{"formula": "Nb3SeI4Cl3", "sg": "P3m1, trigonal", "xc": "r2SCAN+rVV10", "average Bader volume of Nb [Å³]": 14.4, "average Bader volume of Se [Å³]": 28.8, "average Bader volume of I [Å³]": 38.4, "average Bader volume of Cl [Å³]": 28.0}
{"formula": "Ti4CoIn3", "sg": "P4/mmm, tetragonal", "xc": "DFT (r2SCAN)", "plasma energy ħω_p [eV]": 2.60, "r.m.s. Fermi speed [×10⁵ m/s]": 2.42, "electrical resistivity times electron MFP [×10⁻¹⁶ Ω m²]": 19.6, "plasma frequency along the direction where it is lowest [eV]": 1.74, "maximum plasma frequency [eV]": 2.93, "ρ × λ (best axis) [×10⁻¹⁶ Ω m²]": 16.0}